Simulation summary

compound	symmetry	theory	result
RuNiPd4	Amm2, #38	PET-OMat-S (machine-learned potential)	V/N 14.4 Å^3/atom
C16H8N2	P-1, #2	DD-RSH-CAM	calculated VBM–CBM gap 3.04 eV